MoSeTe (P63mc), two-dimensional (2D) nanosheet, 3L | PBEsol | calculated energy gap: 0.21 eV
Ti3AgCuTeP6O24 (R3) | WC (remark: doubtful: it includes the strain energy of another functional's geometry) | mixing enthalpy with respect to R3 Cu2Ti3TeP6O24 and R3 Ag2Ti3TeP6O24: 6.957 meV/atom